r2SCAN+rVV10 gives P63/mmc MoS2(0001) on Fd-3m MgAl2O4(111) a work of separation of 0.86 J/m², a shortest distance across of 2.31 Å and an interface dipole of 1.04 eV.
r2SCAN+rVV10 predicts that the phosphorene/HfS2 vdW heterojunction has a binding energy of 16.44 meV/Å², a spacing of 3.409 Å and an interface dipole of -0.083 eV.
r2SCAN+rVV10 gives PbTi3O7(001) on top of HfSiO4(100) a work of separation of 0.74 J/m², a shortest distance across of 2.03 Å and an interface dipole of -1.65 eV.
dielectric-dependent PBE0 predicts that a-Ba2Lu2O5 on a GaN substrate (remark: a learned potential made the glass) has a computed insulator gap of 4.867 eV.
r2SCAN+rVV10 with HSE06 band edges predicts that TaSb2(001) on MgTe2O5(001) (remark: this method failed a lab check: a barrier's change between two metals on one substrate) has an electron barrier of 0.93 eV and a hole barrier of 2.34 eV.
r2SCAN with hybrid band edges gives amorphous Ge0.6Al0.4O1.1N0.47 on 4H-SiC (remark: a learned potential made the glass; this method failed a lab check: barrier for electrons) an electron barrier of -0.175 eV.
r2SCAN+rVV10 gives the SiC(110) (zinc blende type)/NiAl(110) interface (remark: this method failed its lab check) a work of separation of 2.86 J/m², a work of adhesion (at most twice the metal's surface energy) of 2.86 J/m² and a contact angle of 65 degrees.
r²SCAN predicts that substitutional C on the Ge site at the GaAs/Ge(001) interface (0.78 × 10¹⁴ atoms per square centimeter) has a segregation energy (from the interior of Ge) of -0.38 eV and a shift of the band offsets (GaAs less Ge) of 0.03 eV.
r2SCAN with HSE06 band edges gives crystalline Ta3AlN4 on amorphous Al2O3 (remark: a learned potential made the glass; doubtful) a hole barrier of 4.38 eV.
r2SCAN+rVV10 with HSE06 band edges gives NiSi(001) on AgCu2PS4(110) (remark: this method failed a lab check: a barrier's change between two metals on one substrate) an electron barrier of 1.20 eV and a hole barrier of 1.30 eV.
r²SCAN predicts that the crystalline WAlC2–a-HfO2 interface, interfacial oxygen 2 nm⁻² (remark: a learned potential made the glass; this method failed its lab check) has an effective work function of 3.940 eV.
r²SCAN gives the RuSi–a-ZrO2 interface (remark: a learned potential made the glass; this method failed a lab check: effective work function on HfO₂) an effective work function of 4.185 eV.
r2SCAN+rVV10 gives MgSiAs2(001) on top of Te(10-10) a work of separation of 0.80 J/m², a shortest distance across of 2.48 Å and an interface dipole of 0.33 eV.
r2SCAN with hybrid band edges predicts that a-B0.8Sc0.2O1.5 on a 4H-SiC substrate (remark: a learned potential made the glass) has a hole barrier of 2.785 eV.
r2SCAN+rVV10 gives P21/m Ta2Se3(10-1) on R3m GeTe(11-20) a shortest distance across of 3.03 Å and an interface dipole of 0.04 eV.
r²SCAN gives a LaPd5/c-BN(001) Schottky junction an interface energy of 3.51 J/m².
r2SCAN with HSE06 band edges predicts that a Sc2Pt/H-terminated diamond(001) Schottky junction (remark: this method failed its lab check) has an electron barrier of 3.95 eV and a hole barrier of 1.35 eV.
r2SCAN+rVV10 predicts that the rock salt-type KCl(110)/Ti(0001) interface (remark: this method failed a lab check: a work of adhesion's change between two substrates) has a work of separation of 0.75 J/m², a work of adhesion (at most twice the metal's surface energy) of 0.75 J/m² and a contact angle of 133 degrees.
r2SCAN+rVV10 predicts that BeO(11-20) on top of BP(110) has a work of separation of 0.06 J/m², a shortest distance across of 1.54 Å and an interface dipole of -1.49 eV.
r2SCAN+rVV10 predicts that monoclinic ZrO2(110) on top of Ag(100) (remark: this method missed its lab check) has an electronic permittivity of the film along the normal of 4.99.
r2SCAN+rVV10 with HSE06 band edges gives HoAs(100) on Tb2O2Te(103) (remark: this method failed a lab check: a barrier's change between two metals on one substrate; 4f levels left out) an electron barrier of 0.84 eV and a hole barrier of 0.93 eV.
r²SCAN predicts that NiGe(010)/Ge(001), O interstitial at the interface (1.55 × 10¹⁴ atoms per square centimeter) (remark: another sort of site lies lower; an idealized interface; this method failed its lab check) has a segregation energy (from the interior of Ge) of -0.43 eV, a segregation energy (from the interior of NiGe) of -1.63 eV and a partition energy (inside NiGe less inside Ge) of 1.19 eV.
r2SCAN+rVV10 predicts that InSb(111)A on top of RuAl2(001) has a work of separation of 1.91 J/m² and a shortest distance across of 2.62 Å.
r2SCAN+rVV10 gives Zn(0001) on top of SiO2(101) (P4_12_12) a shortest distance across of 2.01 Å and an interface dipole of -2.71 eV.